DFT results

## adsorbed C2H5 on Mo(110) with preadsorbed Cl at 8.9 atoms/nm², slab cell with a surface area of 1.12 nm²
rev-vdW-DF2 results
remark: this method missed its lab check on clean surfaces
formation energy referenced to gas-phase CH4 and H2: 2.10 eV
shift in adsorption energy vs. the clean surface (positive if weaker): 1.70 eV

## w-AlN, Mo substituting for Al, total magnetic moment 4 μB for q = -1 and 5 μB for q = -2
HSE06 + one-dimensional multiphonon theory results
remark: such values missed their lab check badly, and real capture can be far faster
direct MPE electron capture cross section at 300 K (initial charge -1): 6e-18 cm²
direct MPE electron capture cross section at 150 K (initial charge -1): 1.1e-18 cm²
direct MPE electron capture cross section at 450 K (initial charge -1): 1.2e-17 cm²
direct multiphonon rate coefficient for electron capture at T = 300 K into the defect with initial charge q = -1: 1.3e-10 cm³/s
thermal activation energy of σ_n near 300 K, electron capture at q = -1: 0.05 eV

## OH⁻-mediated Si–Ge bond scission in the SiGe model cluster SiH2(GeH3)-GeH3 in water, 4 additional explicit water molecules, 1 M etchant, associative mechanism
ωB97M-V/C-PCM//B3LYP-D4 results
remark: this method missed its lab check
G(reactant complex) − G(separated reactants) at 25 °C: 40.0 kJ/mol
ΔG of TS1 for Si-O bond formation at 25 °C with respect to the separate reactants: 46.8 kJ/mol
ΔG(INT1, adduct) at 25 °C relative to separated reactants: 20.7 kJ/mol
second-intermediate free energy referenced to the free reactants (bond broken, entering group bonded to the centre, 25 °C): 12.0 kJ/mol
ΔG(separated reactants → H-transfer TS3) at 25 °C: 17.8 kJ/mol
ΔG of the product complex vs. separated reactants (25 °C): -58.2 kJ/mol

## amorphous indium zinc oxide with an atomic In:Zn ratio of 1:3, O atom (bonded to 1 In and 3 Zn; 2.87 Å from the defect) at an O vacancy holding one H (charge +1; as H on metal; the missing O was bonded to 4 Zn; nearest metals Zn at 1.9 Å, Zn at 2.0 Å, Zn at 2.1 Å, Zn at 2.7 Å and Zn at 3.4 Å)
LAK on r²SCAN geometries results
remark: such values missed their lab check; a learned potential made the glass; the sign means little, as η is near 1
NQCC C_Q for ¹⁷O: 2.26 MHz

## α-quartz O2Si, Sn substituting for Si next to Hf substituting for Si, charge +1, spin 1/2, about C1 symmetry, nucleus: Si with 4 O at 1.59 to 1.63 Å, 3.71 Å from the atom with the most spin, mean of 2 alike
HSE06 results
site spin magnetisation (Voronoi-cell integration): 0.000 electrons

## wurtzite GaN in P6_3mc, native N interstitial next to Fe substituting for Ga, charge 0, spin 2, about Cs symmetry, nucleus: Ga with 4 N at 1.86 to 1.92 Å, 3.49 Å from the atom with the most spin
r²SCAN on HSE06 geometries results
⁶⁹Ga quadrupolar coupling constant C_Q: 26.3 MHz
site spin magnetisation (Voronoi-cell integration): -0.002 electrons

## bilayer GaSe-type Ga2SeTe, AbbA BaaB stacking, top layer flipped relative to the bottom one so that Se faces Se, top layer Se-Ga-Ga-Te from the bottom, stacking listed bottom to top, anions in uppercase
optB86b-vdW results
remark: not checked against measurements
interlayer shear phonon frequency with the layers treated as rigid: 12.0 cm-1
ω_LBM (rigid layers): 24.0 cm-1

## HfO4Zr in Pc, H interstitial defect next to W substituting for Hf, spin state with total moment 2 μB for defect charge +1 and 1 μB for defect charge 0, metastable form of the defect at charge 0
HSE06 results
configuration-coordinate difference ΔQ between the q = +1 and q = 0 equilibrium geometries: 2.95 amu^½ Å
peak atomic displacement for the +1/0 charge-state pair: 0.20 Å

## cyclo[CH(SiI3)CHCHCHCH]* + * → cyclo[CH(SiI2)CHCHCHCH]* + I* on Mo/Si-terminated MoSi2(110) of the tetragonal polymorph
rev-vdW-DF2 results
remark: this method missed its lab check; an earlier saddle may be higher
activation energy from the adsorbed reactant: 0.18 eV
transition-state energy relative to the gas-phase reactant: -2.83 eV

## chlorinated monoclinic HfO2(-111), with 9.2 Cl per nm², top Hf atom (originally bonded to 4 O and 3 Cl) carrying 3 dmae (the surface has 3 Cl fewer; dmae = 2-dimethylaminoethoxide), 1.31 nm² cell
r²SCAN+rVV10 results
remark: includes the strain of a crowded layer
Bader charge of the Hf atom: 2.63 e
total Bader charge on the ligands: -1.78 e
outward displacement of the Hf atom: 2.43 Å
shortest bond distance from the Hf atom to the surface: 2.14 Å
residual coordination number of the Hf atom to the surface: 2

## reaction in which ClO⁻ in water oxidizes the silicon–silicon bond of the Si model cluster Si(SiH3)3-SiH3, stepwise oxidative pathway, 1 M etchant, 3 added explicit waters
r²SCAN-D4/SMD//B3LYP-D4 results
remark: this method missed its lab check; the change with temperature is unreliable; only the oxidant's O transfer was searched, and its Cl transfer may be much faster
log10 of the pseudo-first-order Eyring rate constant per bond in s⁻¹ at 80 °C and 1 mol/L etchant: 5.1

## solid Os(C11H16)(acac)2 (C11H16 has SMILES CC1=CCC2CC1CC=C2C), molecular solid, C2/c, 4 f.u. per primitive cell, assumed isostructural with the ruthenium analogue
rev-vdW-DF2 results
⟨Os–O⟩: 2.082 Å
⟨Os–C⟩: 2.183 Å
smallest intermolecular C–H separation: 2.71 Å
shortest intermolecular H···H distance: 2.14 Å
shortest intermolecular C···C distance: 3.46 Å

## polar orthorhombic (Pca21) HfO2 with Ce on 12.5% of the cation sites, clamped to the polar phase's (001) plane at -2% biaxial strain, in its own lowest orientation, one quasi-random Hf28Ce4O64 cell
PBEsol results
remark: not checked against measurements
film energy relative to the polar orthorhombic phase (Pca2_1) film: -23.7 meV per formula unit

## adsorbed copper cluster of 5 atoms on clean distorted cubic TaN(100), minimum-energy configuration found, non-reacted with the surface
r²SCAN+rVV10 results
remark: this method missed its lab check; the slab's magnetism may be an artefact; a soft, vacancy-free slab, unlike the real crystal; the flat form isn't level
binding energy per atom relative to isolated adatoms (positive = bound): 0.70 eV

## dissociation of adsorbed CH3CH2OH into CH3CHOH* and H* on Ru(0001) bearing 1.3 1,5-cyclooctadiene per nm², 1.59 nm² cell, cod: 1,5-cyclooctadiene
rev-vdW-DF2 results
TS C···H distance (bond cleavage): 1.49 Å
imaginary frequency of the transition state (magnitude, rigid slab): 909 cm-1
Bader charge on the adsorbate in the transition state (net): -0.18 e
ZPE(TS) − ZPE(reactant state): -0.16 eV

## In0.5Ga0.5As(110)–Al2O3 interface structure, added F atom (bonded to 1 Ga at 1.92 Å; 2.9 Å into the In0.5Ga0.5As from the interface) at an As dangling bond (backed by two Ga and one In) with added F (charge -2; 1.7 Å into the In0.5Ga0.5As from the interface) in a stack
r²SCAN ΔSCF on HSE06 geometries results
remark: atoms' shifts narrowly missed their lab check; one small model of the interface; the alloy is an ordered stand-in; the passivant doesn't stay bonded at the defect; the defect has rebonded away from its first site
F 1s line position on the binding-energy scale (In0.5Ga0.5As VBM at zero, calibrated to one measured line): 683.11 eV

## the reaction SiH2Cl2* → SiHCl2* + H* on Si-terminated tetragonal WSi2(112) precovered with 4.8 CH3 per nm², 1.24 nm² cell
harmonic transition-state theory on optB88-vdW//rev-vdW-DF2 results
remark: the same calculation in rev-vdW-DF2 missed its lab check on clean surfaces' barriers; the surface itself rearranges; the layer rearranges into a higher form than its reference, and a lower one may exist; the saddle is mainly another motion than the bond's breaking
log10 of the reverse rate constant in s⁻¹ at 300 °C, per site at unit coverages: 1.8

## a-HfO2 on monolayer MoS2, added Cl atom (bonded to 3 Mo at 2.45 to 2.46 Å; 1.5 Å into the monolayer MoS2 from the interface) at Cl on S's site with added H (charge +2; 0.6 Å into the monolayer MoS2 from the interface) in a stack
HSE06 ΔSCF on HSE06+D3(BJ) geometries results
remark: atoms' shifts narrowly missed their lab check; one small model of the interface
Cl 2p3/2 BE with respect to the VBM of monolayer MoS2 (calibrated to one measured peak): 199.35 eV

## CH4 on the fully Ge–H terminated Ge(111) surface, molecularly adsorbed at 0.80 per nm²
HSE06-D3//r²SCAN+rVV10 results
remark: not checked against measurements
adsorption energy, defined as E(adsorbate/surface) − E(surface) − E(free adsorbate): -0.12 eV

## rutile TiO2 in P42/mnm, F on O's site next to F on O's site, charge 0, spin 1, about C2 symmetry, nucleus: Ti with 6 O at 2.00 to 2.03 Å, with the most spin, mean of 2 alike
PBEsol on HSE06 geometries results
site spin magnetisation (Voronoi-cell integration): 0.379 electrons

## amorphous InGaZnO_x (In/Ga/Zn molar ratio 1/3/6), O atom (bonded to 2 Ga and 2 Zn; 1.78 Å from the defect) at an O vacancy with one H 4.0 Å away (charge -1; as H on metal; the missing O was bonded to 2 Ga and 2 Zn; the metals nearest to the vacant site are Ga at 1.3 Å, Zn at 1.8 Å, Zn at 2.0 Å, Zn at 3.1 Å and Ga at 3.6 Å)
r2SCAN results
remark: not checked against measurements; a learned potential made the glass; metals trap two of the electrons, and in HSE06 such forms are almost never as stable as charge +1; includes a lasting rearrangement of the glass; without the cell's charged background, about 0.2 eV higher per unit of positive charge; with the core hole its sign may differ
O 1s binding energy shift in the initial-state approximation, relative to the O mean in the pristine film: -0.07 eV
initial-state chemical shift of the O 1s XPS binding energy from the same atom's defect-free value: -0.56 eV

## reaction Ni(acac)2* → Ni(CH3C(O)CHC(CH2)O)(acac)* + H* on Ni/Si-terminated NiSi(111) precovered with 2.6 N(CH3)2 per nm², 1.54 nm² cell, acac: acetylacetonate
harmonic transition-state theory on rev-vdW-DF2 results
remark: this method missed its lab check on clean surfaces' barriers; the layer rearranges into a higher form than its reference, and a lower one may exist; an adsorbed state may be short-lived; a lower path, on which other bonds change too, may exist; only an estimate, as no saddle converged; may be too fast, as any rise to the separated fragments isn't counted
log₁₀ of the forward rate constant k_f (s⁻¹) at 200 °C: -1.1
log₁₀ of the forward rate constant k_f (s⁻¹) at 300 °C: 1.4
log₁₀ of the forward rate constant k_f (s⁻¹) at 400 °C: 3.2

## hydroxylated α-Al2O3(0001) (15.3 bridging OH/nm²), band of the antisymmetric deformation of CH3 bonded to Al (4 modes per cell) at the reacting site after the step O-SiMe3* + AlMe3 → O-AlMe2* + SiMe4 (earlier: SiMe3(NMe2) binds at O-H and loses NMe2 as HNMe2), 1.4 nm² per periodic cell
r²SCAN+rVV10 results
remark: such values missed their lab check in r2SCAN+rVV10; the product may have lower forms
intensity-weighted ⟨ν̃_harm⟩: 1466 cm-1
harmonic vibrational frequency upon H-to-D isotopic substitution: 1058 cm-1

## HfSiO4 in I41/amd, Co on Hf's site, charge -3, spin 1, about C2v symmetry, nucleus: Co with 6 O at 2.15 to 2.28 Å, part of the defect and with the most spin
PBEsol on HSE06 geometries results
site spin magnetisation (Voronoi-cell integration): 1.988 electrons